{"formula": "Ta at the coincidence interface of Ru(0001) with β-Si3N4(0001)", "case": "most stable site, one solute atom per 1.58 nm², matched at 25:3 surface cells, rotated by 30°, Si3N4 strained by 2.6% and 2.6%", "xc": "DFT-r2SCAN", "remark": "an idealized interface, with no sites tried inside the Si3N4", "shortest Ta–N interatomic distance involving the solute [angstrom]": 2.04, "shortest Ta–Ru interatomic distance involving the solute [angstrom]": 2.67, "Bader partial charge of the Ta impurity atom [e]": 1.59, "Hirshfeld spin moment of the Ta solute [Bohr magnetons]": 0.00, "Voronoi volume of the Ta solute [Å^3]": 15.0}